crystal & space group & system & method & result \\
\hline
YSc2InN4 & I4/mmm & (100) surface, 11.6 Å film & RPBE & calculated band gap 0.97 eV \\
SnGe$_{4}$STe$_{4}$(11$\bar{2}$0) surface & R3m & thickness t = 6.3 Å & r2SCAN & ionization potential 4.78 eV \\